DFT results

Sc2GeTe4 [C2/m] was studied in r²SCAN+rVV10, where its average on-site force constant of Sc equals 93 N/m, its average on-site force constant of Ge equals 40 N/m and its average on-site force constant of Te equals 82 N/m.
Within r2SCAN, cubic spinel Al2ZnS4 (at 600 K) is found to have a Λ_median of heat-carrying phonons of 52 nm, a median group velocity v_g of the heat carriers of 3.8 km/s and a median relaxation time of heat-carrying phonons of 11 ps.